DFT results

HSE06 hybrid DFT run on famatinite (Cu3SbS4), Pb(Cu) (site 2 of 2), 1/12 substitution (remark: doubtful: a missing or small moment may come from starting with too little spin, or none) finished: D(E) averaged from about 0.4 eV below to about 0.4 eV above EF = 0.183 states/eV per atom
HSE03 run on Sc3TiN4 (Cmmm, #65), Ti(Sc)^{0} (site 1 of 2), supercell size: 32 atoms finished: D(E) averaged from about 0.4 eV below to about 0.4 eV above EF = 0.184 states/eV per atom
PBEsol+SOC run on Fe7GaAl4 (P-3m1, #164) finished: D(E) averaged from about 0.4 eV below to about 0.4 eV above EF = 0.828 states/eV per atom, largest local magnetic moment (spin contribution) = 2.147 μ_B, magnitude of the largest atomic orbital magnetic moment = 0.050 μ_B
r2SCAN+rVV10 run on Co6SiGe2 (P-62m, #189), Zn(Ge), 1/6 substitution finished: D(E) averaged from about 0.4 eV below to about 0.4 eV above EF = 0.817 states/eV per atom, spin polarization near EF = -67.01 %, largest local magnetic moment (spin contribution) = 1.510 μ_B